DFT results

CuBr(110) on ZnSnP₂(110)
functional: r2SCAN+rVV10
remark: not checked against measurements
valence offset (film less substrate): 0.47 eV
conduction offset (film less substrate): 0.05 eV

CrN(100) covered by Sr₃As₄(110)
functional: r2SCAN+rVV10
work of separation: 0.89 J/m²
shortest distance across: 2.47 Å
interface dipole: -0.48 eV

Si-site Se at the interface of TiSi₂(010) (C54 structure) with silicon (001), incorporated dose: 0.67x10^14 at/cm2
functional: r²SCAN
remark: the contact is strongly strained; an idealized interface; this method failed its lab check
segregation energy (from the interior of Si): -2.25 eV
segregation energy (from the interior of C54-TiSi2): -0.71 eV

AlN(101̄0) contacted by Ni₃Sb
functional: r2SCAN with HSE06 band edges
remark: this method failed its lab check
electron barrier: 2.90 eV
hole barrier: 2.71 eV

InGaP₂(001) [zincblende (100)] on CdSnP₂(100), coincidence cell 4
functional: r2SCAN+rVV10
remark: not checked against measurements
valence offset (film less substrate): -0.03 eV
conduction offset (film less substrate): 0.52 eV

PbSe(100) covered by TlAgTe(101)
functional: r2SCAN+rVV10
work of separation: 0.44 J/m²
shortest distance across: 3.14 Å
interface dipole: -0.09 eV

Re(0001)–ZrO₂(001) (baddeleyite structure) interface
functional: r2SCAN+rVV10
spacing: 1.40 Å

CdIr on amorphous HfO2
functional: r2SCAN with HSE06 band edges
remark: a learned potential made the glass; doubtful
hole barrier: 3.983 eV

Os(0001)–SrMoO₃(110) (cubic perovskite type) interface
functional: r2SCAN+rVV10
work of separation: 2.10 J/m²
work of adhesion (at most twice the metal's surface energy): 2.10 J/m²
contact angle: 115 degrees
spacing: 1.81 Å

4H-SiC(0001) contacted by NiAl
functional: r2SCAN with HSE06 band edges
remark: this method failed its lab check
electron barrier: 1.27 eV
hole barrier: 1.87 eV
lab value: NiAl on SiC (6H): Schottky barrier for holes = 1.37 eV (p-type, I-V)

α-W(110) covered by RuAl(110)
functional: r2SCAN+rVV10
work of separation: 5.39 J/m²
shortest distance across: 2.44 Å
contact potential: -0.17 eV

Fm-3m Cs2TeBr6(100) on P42/mmc PtS(101)
functional: r2SCAN+rVV10 with HSE06 band edges
valence offset (film less substrate): -1.47 eV
conduction offset (film less substrate): -0.60 eV